Calculations on FeCrF6 (R-3) with r2SCAN+rVV10 yield a formation energy per atom of -2.89 eV/atom.